DFT results

Lu5Sn3O in P63/mcm / r²SCAN / Lu 5d partial density of states at the Fermi level per eV per Lu atom: 0.47 / Lu 4f partial density of states at the Fermi level per eV per Lu atom: 0.001 / Sn 5s partial density of states at the Fermi level per eV per Sn atom: 0.004 / Sn 5p partial density of states at the Fermi level per eV per Sn atom: 0.052 / O 2p partial density of states at the Fermi level per eV per O atom: 0.034
Fe₂CoZn in P4/mmm / r²SCAN / L* (CIELAB colour): 83 / a*: 1 / b* value: 5 / chroma C*: 5